Simulation summary

NaLi3CrSbO6 (space group C2) by r2SCAN+U -> net magnetic moment 0.00 μB/atom
bandylite (CuBO₄H₄Cl) by r2SCAN+U -> net magnetic moment 0.00 μB/atom
IrCoLa₆ (space group R-3) by r²SCAN -> net magnetic moment 0.01 μB/atom
ZnVTeO6 (space group C2/c) by r²SCAN -> net magnetic moment 0.11 μB/atom
Ga₂MnAc₃O₉ (space group C2/m) by r2SCAN+U -> net magnetic moment 0.27 μB/atom
Ni₇Cr (space group Fm-3m) by r²SCAN -> net magnetic moment 0.89 μB/atom
Eu-123 (Cu₃EuBa₂O₇) by r²SCAN -> net magnetic moment 0.00 μB/atom
V₅MgO₁₂ (space group P1) by r2SCAN+U -> net magnetic moment 0.17 μB/atom
FeNiMg₁₄O₁₆ (space group P4/mmm) by r2SCAN+U -> net magnetic moment 0.00 μB/atom
PuPa₂SrO₈ (space group I-4m2) by r²SCAN -> net magnetic moment 0.33 μB/atom
Sc3HfIn4 (space group Pmma) by r²SCAN -> net magnetic moment 0.33 μB/atom
Mg2MnHfO6 (space group R3) by r2SCAN+U -> net magnetic moment 0.30 μB/atom